Computed values

LDA (CP2K, unrelaxed, basis: double-ζ polarised, transmission mesh ang: 100) predicts that the O-doped Mo Σ3(110) twist GB (interstitial site 2) has a specific resistance AR of 1.113 fΩ m².